Computed values

compound, case, method, remark, result
gaseous HF, name: hydrogen fluoride, PBE0-D3(BJ)//ωB97X-D3(BJ), not checked against measurements, IE_ad 15.84 eV
single Sn atom on free-standing graphene with a C monovacancy, in its adsorbed configuration, r²SCAN+rVV10, -, "Bader charge of Sn 1.01 e; Hirshfeld spin population of Sn, N↑ − N↓ 0.00 μ_B; net magnetic moment (spin) 0 μ_B; shortest Sn–C interatomic distance 2.12 Å"
reaction Ru(PhEt)(chd)* + O* → Ru(chd)* + cyclo[C(CH2CH3)CH(O)CHCHCHCH]* on Ru(10-15), "PhEt: ethylbenzene, chd: 1,3-cyclohexadiene", harmonic transition-state theory on r²SCAN+rVV10//rev-vdW-DF2, "the same calculation in rev-vdW-DF2 missed its lab check on barriers; a bond is so stretched that an adsorbate may be little more than its pieces; the saddle is only one stage's, and another may be higher; the barrier may be far too high, as the path may not begin at the reactant's lowest pose; the path may not begin at the reactant's pose; DFT didn't follow the whole path", log10 of the forward rate constant in site⁻¹ s⁻¹ at 200 °C and unit coverages -18.1; log10 of the forward rate constant in site⁻¹ s⁻¹ at 300 °C and unit coverages -12.6; log10 of the forward rate constant in site⁻¹ s⁻¹ at 400 °C and unit coverages -8.8
"tetragonal (P42/nmc) ZrO2 with Y on 12.5% of the cation sites and compensating vacancies on 3.12% of the O sites, with the dopants filling adjacent cation planes in turn, normal to the polar phase's a axis", unstrained Zr28Y4O62 supercell, r²SCAN+rVV10, -, effective coordination number of yttrium 7.3; mean bond length of yttrium atoms 2.316 Å; effective coordination number of zirconium 6.7; mean bond length of zirconium atoms 2.153 Å; effective coordination number of oxygen 3.5; mean bond length of oxygen atoms 2.169 Å
amorphous In-Ga-Zn-O (In:Ga:Zn = 3:1:2), "Zn atom (bonded to 4 O; 3.58 Å from the defect) at an O vacancy (charge 0; the missing O was bonded to 2 In and 1 Ga; nearest metals Ga at 1.5 Å, In at 1.8 Å, In at 2.5 Å, Ga at 3.4 Å and Zn at 3.5 Å)", HSE06 on r²SCAN geometries, "such values missed their lab check; a learned potential made the glass; the sign means little, as η is near 1", C_Q(⁶⁷Zn) 19.0 MHz
GaN, "vacancy-assisted diffusion of substitutional aluminum on gallium sites, path: the lowest for long-range travel within one plane, charge -3", hybrid DFT (HSE06), a rival form or path lies close; not checked against measurements, "lowest principal value of the migration dipole tensor, P_saddle − ⟨P_ground⟩ with the ground state averaged over its orientations (positive when it dilates the lattice) -12.5 eV; middle principal value of the elastic dipole difference between the transition state and the orientational average of the ground state, positive for expansion -4.7 eV; highest principal value of the activation elastic dipole tensor (saddle point minus orientation-averaged ground state, positive for expansion) 4.6 eV"
"aniline adsorbed on fluorinated rutile TiO2(110), with 5.2 terminal F and 5.2 bridging F per nm²", "not dissociated, surface concentration 0.87E14 cm-2", r²SCAN+rVV10, "the gap nearly closes, so it's sensitive to the cell and method; the surface is metastable, as it has a lower form", "closest H···F hydrogen-bonding contact, adsorbate N-H as donor 1.92 Å; largest C-N bond length change upon adsorption -0.049 Å; largest-magnitude change in C-C bond length on adsorption (signed) 0.021 Å"
Σ65 (810)[001] symmetric tilt grain boundary in fcc Ir, -, DFT (PBEsol), not checked against measurements, "work of separation, W_sep 4.84 J/m2"